* InGaZnO4 (IGZO) [P2/m, #10], zinc divacancy (VZn–VZn), Ga and Zn ordered in rows, charge -1, spin 1/2, about C1 symmetry, nucleus: Ga with 5 O at 1.88 to 2.06 Å, 2.89 Å from the atom with the most spin: DD-PBE0 on HSE06 geometries ⁶⁹Ga quadrupolar coupling constant CQ 25.3 MHz, ∫(ρ↑ − ρ↓) dV over the atom's Voronoi cell -0.001 electrons
* the aqueous conversion of [Co(SO3)(H2O)5] (octahedral, quartet, ligand bound by 1 O) to [Co(SO3)(H2O)4] (octahedral, quartet, ligand bound by 2 O), balanced by liquid water; ligand, in any protonation state: sulfite: r2SCAN-D4/SMD//B3LYP-D4 with no outer waters (remark: not checked against measurements) standard Gibbs energy difference (products − reactants) at 25 °C 5.9 kJ/mol